Crystal & Space group & System & Theory & Remark & Result \\
\hline
orthorhombic InBPSb & No. 25 & - & PBE & - & density of states within about 0.2 eV of the Fermi level 0.456 states/eV per atom; mean Fermi velocity 6.815 10⁵ m/s \\
In4N3Cl3 & - & sheet & LDA & doubtful & electron affinity 4.80 eV \\